Computed values

HSE06 predicts that tetragonal HgCd₃GeTe₆ (#113) has a calculated energy gap of 1.44 eV.

r2SCAN predicts that tetragonal Na₂AgAl₄Si₂ (#139) has a volume of 19.8 Å³ per atom.

HSE06 gives cubic RaZrO₃ (#221) a calculated energy gap of 4.69 eV.

r2SCAN predicts that SbAsSe3 (P21/c) has a crystal density of 4.83 g/cm^3, a ΔE vs. competing phases of 14 meV atom⁻¹ and an E_coh per atom of 2.80 eV/atom.

AMSET without the carriers' screening of phonons (r2SCAN's bands fitted to HSE06's, with spin-orbit coupling) gives trigonal SrCd₂Sb₂ (#164) (temperature: 600, bands: hse06, carriers: holes, doping: 19) a μp at 600 K from AMSET of 71 cm2/V·s, a μh (AMSET, 600 K, second-best axis) of 74 cm2/V·s, a ratio of POP to total scattering rate for holes in the pristine crystal at T = 600 K of 97 %, a hole POP scattering rate at 600 K (undoped crystal) of 73.6 per ps, a hole mobility at p = 10¹⁹ cm⁻³ and 600 K (AMSET) of 61 cm2/V·s and a p-type conductivity at p = 10¹⁹ cm⁻³ and 600 K (AMSET) of 98 S/cm.

r2SCAN+U gives hexagonal CuRhO₂ (#194) a compression modulus of 180 GPa.

perturbation theory (r2SCAN) predicts that AgCuSiTe3 (Cc) (temperature: 300, bands: hse06, carriers: holes, doping: 19) has a high-frequency dielectric constant ε∞ used in the AMSET calculation of 12.9.

r2SCAN+rVV10 predicts that MgMo2N4H2 (P-3m1) has a ΔHf of -0.82 eV/atom.

r2SCAN predicts that a (102) slab of tetragonal MgGaAlSiN₄ (#82) has a γ_surf of 2.32 J/m^2.

r2SCAN predicts that B2 cobalt monoaluminide (#221) has a modulus of rigidity (G) of 137 GPa and a Young's modulus E of 327 GPa. When it is measured, the Young's modulus is 294 GPa (B2).

r2SCAN gives monoclinic Ba₄CaTiNb₂O₁₂ (#8) a ΔHf of -3.28 eV/atom.

r2SCAN predicts that tetragonal Ca₃LaIr (#123) has an intermediate-to-maximum principal plasma frequency ratio of 0.90, a flat-surface solar absorptance of 43 %, a luminous transmittance in daylight (10 nm film) of 37 %, a negative of the ratio of the real to the imaginary part of the permittivity at 633 nm of 0.23, a R(633 nm) of 58 % and a reflectivity difference ΔR between polarisations at λ = 633 nm of 1 points.

r2SCAN predicts that a (211) slab of cubic HfNi₃ (#221) (ISPIN = 1) has a work function φ of 4.21 eV.

r2SCAN gives triclinic PdPo₇O₁₆ (#2) a compression modulus of 71 GPa.

r2SCAN gives the (010) surface of GaAl2P3 (Cc) an ionization energy of 5.86 eV.

r2SCAN predicts that orthorhombic Ta₂Cr₄Si₅ (#72) has a maximum on-site magnetic moment of 1.65 μB, a saturation magnetic polarisation Js of 0.00 T, a magnitude of the spin polarisation of the Fermi-level density of states of 0.00 % and an energetic preference for ferromagnetism over the lowest-lying alternative ordering of -12 meV per magnetic atom.

r2SCANh, of the electrons alone, at long wavelengths gives monoclinic LaPSe₃ (#11) a birefringence δ of 0.272 and a refr. index of 2.877.

a model fitted to full electron-phonon transport (PBEsol, on bands fitted to HSE06's, with spin-orbit coupling) predicts that rhombohedral W₄Te₂Se₃S₃ (#160) (carriers: holes) has an optimal orientation-averaged p-type S²σ from a model fitted to full e-ph matrix elements of 21 μW/(cm K²).

r2SCAN gives rhombohedral Sc₂CO (#166) a ΔHf of -2.13 eV/atom.

r2SCAN gives tetragonal LiRu₂Ir₂Pd (#123) a ΔHf of 0.06 eV/atom.

r2SCAN+U predicts that CrTiVO6 (P42nm) has a total magnetic moment per atom of 0.33 Bohr magnetons per atom.

Boltzmann equation in r2SCAN gives rhombohedral Ca₇Si₂Bi₂ (#166) (temperature: 300) an average κL at 300 K (BTE, r2SCAN) of 1.69 W/m-K, a lattice thermal conductivity along the least conductive direction at 300 K (BTE, r2SCAN) of 1.28 W/m-K, a highest-to-lowest directional ratio of lattice thermal conductivity κl at 300 K obtained by solving the BTE with r2SCAN force constants of 1.48, an average phonon linewidth-to-frequency ratio at 300 K from the Boltzmann transport equation with r2SCAN of 2.60 % and a relative coherence contribution to the lattice thermal conductivity at 300 K (BTE, r2SCAN) of 12.10 %.

HSE06 gives PtGeS (Pca21) (carriers: electrons) a smallest vertical energy difference, up to 5 eV, between the electron band and the next band near the conduction band edge in HSE06 of 0.23 eV.

Boltzmann equation in r2SCAN+rVV10 predicts that alpha-MnTe (P63/mmc) (remark: without scattering by spins) has a highest-to-lowest directional ratio of lattice thermal conductivity κl at 300 K obtained by solving the BTE with r2SCAN force constants of 1.58, a lattice thermal conductivity along the least conductive direction at 300 K (BTE, r2SCAN) of 1.81 W/m-K and an average κ_lat (r2SCAN+vdW, 300 K) of 2.16 W/m-K. In the lab, it shows a thermal conductivity of 0.013 W/(cm K) (298 K, stoichiometric).